Calculated properties

When a Cl atom (in ClMoO2; bonded to Mo) of the adsorbed product of the step MoO2Cl2 → MoO2Cl* + Cl* on clean Ru(0001) (coverage 0.99 per nm²) is calculated with PBEsol ΔSCF on r2SCAN+rVV10 geometries (remark: not checked against measurements; the product may have lower forms), the ΔE_B(Cl 2p3/2) relative to Mo-bonded Cl in MoO2Cl2 gas with the surface's pre-adsorption work function added is -2.94 eV.
When As on Si's site next to interstitial C in 4H-SiC [P63mc] (4H polytype, charge 0, spin 1/2, on the hexagonal site of Si, about Cs symmetry, nucleus: As with 4 C at 1.77 to 1.93 Å, part of the defect, 1.77 Å from the atom with the most spin) is calculated with DD-PBE0 on HSE06 geometries, the eQV_zz/h at the ⁷⁵As nucleus is -102 MHz and the ∫(ρ↑ − ρ↓) dV over the atom's Voronoi cell is 0.018 electrons.